Compound  System  Method  Remark  Core-level Mo 3d5/2 binding energy (from the Fermi level, calibrated to one measured line) [eV]  Core-level Mo 3d5/2 binding-energy shift (relative to the substrate's own line) [eV]
pristine molybdenum (110) substrate  surface Mo atom (bonded to 10 Mo, and to C of the adsorbate; level with the adsorbate-free surface's top heavy atom; one of 2 alike) beside intact adsorbed pyridine, adsorbed at an areal density of 0.89/nm²  PBEsol ΔSCF on r2SCAN+rVV10 geometries  its lab check passed, but had no case like this  227.67  -0.22